Simulation summary

formula; system; method; remark; Φn(P away from electrode) − Φn(P toward electrode) [eV]
a shorted capacitor of polar (Pca21) Hf0.5Zr0.5O2 (001) between C-ended TaC(111) electrodes; 8 cation planes thick, ordered alloy, rock-salt TaC strained to fit the film, single domain, polarization counted from cubic fluorite; PBEsol on r2SCAN+rVV10 geometries; "the same calculation in r2SCAN+rVV10 missed its lab check; an electrode reconstructed; an interface reacted; includes any change in the interface's bonding"; -0.55